SCAN predicts that the Mo-W-Al compound Mo2WAl9 (Fmmm) has a ΔEf of -0.24 eV atom⁻¹.

optB88-vdW predicts that SnPbC3Si3 (Pm) has a ΔEf of 0.54 eV atom⁻¹.

vdW-DF3-opt1 predicts that KVBr4Cl2 (I-4m2) has a ΔEf of -1.29 eV atom⁻¹.

HSE06 gives ZrMo3Se2Te6 (P3m1) (remark: doubtful: it includes the strain energy of another functional's geometry) a ΔEf of -0.55 eV atom⁻¹.

PBEsol gives the potassium cadmium phosphide KCdP (P-6m2) a ΔEf of -0.33 eV atom⁻¹.

r²SCAN predicts that the tin lead silicide SnPbSi (P-3m1) has a ΔEf of 0.35 eV atom⁻¹.

optB86b-vdW gives In3PS3 (Cm) (remark: doubtful: it includes the strain energy of another functional's geometry) a ΔEf of -0.49 eV atom⁻¹.

PET-MAD-S 1.6 (machine-learned potential) gives BaAuGe (P63/mmc) a ΔEf of -0.77 eV atom⁻¹.

HSE06 predicts that rhombohedral Ni3Se2 (R32) (remark: doubtful: it includes the strain energy of another functional's geometry) has a ΔEf of -0.31 eV atom⁻¹. In the lab, Ni3Se2 (R32) shows a formation enthalpy of -179.5 kJ/mol, or -0.3721 eV/atom (298.15 K, direct reaction calorimetry).

PET-MAD-S 1.6 (machine-learned potential) gives GaB4P4Sb (Imm2) a ΔEf of -0.18 eV atom⁻¹.

OFR2 predicts that the La-Ta-Ru compound LaTa2Ru3 (P4/mmm) has a ΔEf of -0.33 eV atom⁻¹.

RPA@r²SCAN predicts that SrSiF6 (R-3) has a ΔEf of -3.72 eV atom⁻¹.